{"compound": "Bi₄Li₄SeS₃", "space_group": "Cm, monoclinic", "method": "r2SCAN meta-GGA", "mean distance from S to its 5 nearest neighbours [Å]": 2.513, "mean distance from Se to its 5 nearest neighbours [Å]": 2.614}